Compound & Space group & Theory & Computed band gap [eV] \\
\hline
zinc-blende CoO & F$\bar{4}$3m, #216 & HSE & 2.37 \\
Mg2InRuO6 & R3 & HSE & 2.58 \\
Au₂RuMoO₆ & P-1 & r²SCAN & 0.00 \\
AlSi$_2$C$_2$N & Cmc2$_1$, #36 & r2SCAN+rVV10 & 3.13 \\